First-principles data

single F-for-O substitution in a low-density model of amorphous InGaZnO4 at 4.75 g/cm³, at the oxygen site whose three bonds to indium measured 2.11, 2.14 and 2.26 Å before defect formation | DD-PBE0 (remark: a learned potential made the glass; not checked against measurements; one site in one model) | Fermi level, counted upwards from the conduction band minimum, at which the ion takes two electrons and parts into a neutral O vacancy and a distant ion (charge +1) -0.36 eV
Cl occupying the oxygen site in amorphous 2:1:2 In-Ga-Zn oxide, on a host O site, original nearest neighbours Zn (2.03 Å), Zn (2.08 Å), In (2.11 Å) and In (2.25 Å) | HISS (remark: a learned potential made the glass; not checked against measurements; one site in one model; a lower form exists; includes a lasting rearrangement of the glass) | Fermi level, counted upwards from the conduction band minimum, at which the ion takes two electrons and parts into a neutral O vacancy and a distant ion (charge +1) 0.33 eV
Cl_O in a-In2O3, averaged across sites | DD-PBE0 (remark: a learned potential made the glass; not checked against measurements; the sites that gave a value needn't be typical; some of the neutral vacancies are shallow in r2SCAN, and may ionise in a larger cell) | Fermi level, counted upwards from the conduction band minimum, at which the ion takes two electrons and parts into a neutral O vacancy and a distant ion (charge +1) 0.37 eV